Crystal & Case & Functional & Largest Cl–Hf–Cg angle (Cg = Cp ring centroid) [deg] \\
\hline
gaseous HfCpCl3 & name: trichloro(cyclopentadienyl)hafnium & ωB97X-D3(BJ) & 114 \\